First-principles data

Formula  System  Method  Remark  B–O distance for the scissile bond (attacked to departing atom) [angstrom]  B···N separation of the attacked centre and the guest molecule's N [angstrom]  Distance of the transferred hydrogen atom from the molecule's nitrogen atom [angstrom]  r(leaving O···transferred H) [angstrom]
borophosphosilicate glass with three B and two P to 14 Si (modelled as Si28B6P4O75)  reaction B-O + NH3 → B-NH2 + H-O of one molecule with one B-O bond, at one 1.35 Å bond picked as typical, with the attacked B bonded to 3 O, and the leaving O to 1 B and 1 Si at an angle of 149° to the bond, with the molecule beside it, before it reacts  r2SCAN+rVV10  the glass is a bond-switching model; other bonds change too  1.36  3.29  1.02  3.87